| Formula | Symmetry | Case | Method | Remark | Result |
|---|---|---|---|---|---|
| MnGaNO | Pca2_1 | - | mBJ | not the ground state | calculated band gap 1.4 eV |
| AgNi2VS4 | P-42m | ε_biax = +1% in the (001) plane | HSE06 | - | largest spin moment on one atom 0.901 μB |
| Ag2CdSiSe2Te2 | Fmm2 | ε_biax = -1% in the (001) plane | HSE06 | - | longest distance from Se to its first shell of neighbours 2.746 Å; strain normal to the (001) plane 1.332 % |
| Li2Bi2ZrO4Se2 | I4/mmm | - | rev-vdW-DF2 | - | formation energy -1.8 eV/atom |
| RbFeF6 | R-3 | - | vdW-DF-cx | doubtful | electron effective mass 5.46 m_e |
| A15 V3Ga | - | - | r2SCAN | doubtful | largest spin moment on one atom 0.439 μB |
| ordered NiGe1.5Si0.5 | Aem2 | at 3 GPa | r2SCAN | - | lattice constant a 5.620 Å; lattice constant b 10.66 Å; lattice constant c 5.617 Å; density 7.172 g/cm³; mean distance to the nearest neighbour 2.421 Å; shortest distance from Ge to its first shell of neighbours 2.423 Å |
| K2InH5 | P4/mmm | - | PBEsol | - | formation energy -0.1 eV/atom |
| CaWO4 | I4_1/a | ε_biax = +3% in the (100) plane | LMBJ | - | calculated band gap 5.2 eV |
| ordered Sc2P0.5As0.5Bi | Imma | C2/m ordered phase, 62% dissimilar pairs | PBEsol | - | formation energy -1.0 eV/atom |
| Sr2YO3 | P-3m1 | P-3m1 ordered phase, 17% dissimilar pairs | PBEsol | - | formation energy -2.8 eV/atom |
| ordered Pb2HgSe2.5Te0.5 | P-3m1 | - | PBEsol | - | lowest optical phonon at the zone centre (negative if imaginary) 11.15 cm⁻¹ |
| MgPbS2 | Pmc2_1 | with the lattice vectors of MgHgS2 | HSE06 | - | mean distance to the nearest neighbour 2.503 Å; mean distance from the Pb site to its 4 nearest neighbours 2.868 Å |
| ordered Ge0.125Si0.875 | Cm | ε_biax = +1.6% in the (010) plane | MACE-MPA-0 (machine-learned potential) | - | energy relative to the unstrained cell 5.742 meV/atom; mean in-plane stress, positive in tension 2.716 GPa |
| Rh5Fe | P4/mmm | at 15 GPa | PBEsol | not the ground state | magnetic moment 0.3 μB/atom |
| CoNi2Ga | P4/mmm | ε_biax = -1% in the (001) plane | PBEsol | without LO-TO splitting | highest zone-center phonon 293 cm-1 |